First-principles data

Ga2K3N3(010) (No. 63) by r2SCAN -> vacuum work function 2.40 eV
Ge2NiO36Sr18Ti6 (No. 69) by r2SCAN -> optical permittivity ε_opt 4.58, lowest Γ-point optical vibrational wavenumber 50 1/cm, highest zone-centre vibrational frequency including the LO shift 809 1/cm, static birefringence 1.97, lowest polar phonon frequency 106 1/cm
Ca6N14Ta7 (No. 148) by PBEsol -> magnetization M 0.00 Bohr magnetons per atom
AgBaNaSiTe4 (No. 82) by r2SCAN -> cell volume per atom 33.7 A^3/atom
Ag2FeO12P3Zn2 (No. 15) by r2SCAN+U -> bulk modulus B_0 132 GPa
CaP2Rh2 (No. 139) by revTPSS -> magnetization M 0.00 Bohr magnetons per atom
GeMoO4 (Cmmm) by r2SCAN -> magnetization M 0.00 Bohr magnetons per atom
CaCu2Si2 (No. 139) by r2SCAN+rVV10 -> calculated band gap E_g 0.00 eV
Ge4S5 (No. 71) by r2SCAN+rVV10 -> bulk modulus B_0 60 GPa
BiCaFeO6Ti (No. 146) by r2SCAN+U -> density 6.26 g/cm³
CsNdCuTe3 (Cmcm), wavelength: 1550, thickness: 10 by r2SCAN -> b* component in CIE L*a*b* color space -12, C*_ab 12, solar absorptance of a flat surface 73 %, daylight transmittance at a film thickness of 10 nm 78 %, width of the hyperbolic energy window 0.57 eV, reflectance contrast between polarisations at 1550 nm 62 points
CaYRh4 (F-43m), spin-orbit: if heavy by r2SCAN -> ω_ln 15.2 meV, clean-limit λ_L (r2SCAN, SOC-corrected where applicable) 51 nm, ξ_clean (r²SCAN, incl. spin-orbit coupling correction, if any) 1026 nm, λ⟨ω²⟩ (r2SCAN, with any SOC correction) 116 meV²
Al3LiSe14Y6 (No. 143) by GLLB-SC -> calculated GLLB-SC direct–fundamental gap difference 0.18 eV
AlLiNi2 (No. 225) by r2SCAN -> bulk modulus B_0 130 GPa
Al2Mn5Si10V (No. 3), double counting: fixed, bands: r2scan, kelvin: 600 by r2SCAN+DMFT at 600 K with a fixed double counting -> sensitivity of the electrical resistivity to a factor-of-ten decrease in the assumed scattering rate 48 %
B8Hf3O24SiSr4 (No. 148) by r2SCAN -> formation energy from the elements -3.11 eV atom⁻¹
Nb2SnZr (No. 131) by r2SCAN -> calculated band gap E_g 0.00 eV
B2O7SiSr2 (No. 113) by r2SCAN -> density 4.19 g/cm³, formation energy ΔE_cp relative to the most competing phases 55 meV atom⁻¹, E_coh per atom 6.39 eV atom⁻¹
CaS4Sb2(001) (No. 12) by r2SCAN+rVV10 -> specific surface energy 0.15 J m-2
Tc3V (No. 225) by r2SCAN -> maximum local moment m_max 0.65 Bohr magnetons, μ_0M_s 0.14 T, absolute DOS spin polarization at E_F 23 %, energy of the lowest non-ferromagnetic order relative to the ferromagnetic state 13 meV per magnetic atom
ordered TlHg0.5Cd0.5O2 (No. 123) by r2SCAN -> magnetization M 0.00 Bohr magnetons per atom
AlOs6Sc4Si (No. 164) by r2SCAN -> density 11.70 g/cm³, formation energy ΔE_cp relative to the most competing phases 72 meV atom⁻¹, E_coh per atom 6.61 eV atom⁻¹, N(E_F) 0.90 per eV per atom
Rb3As9P2 (Pbcn) by r2SCAN -> high-frequency dielectric constant ε_∞ (r2SCAN) 5.24
antifluorite potassium oxide (No. 225) by r2SCAN -> calculated band gap E_g 2.25 eV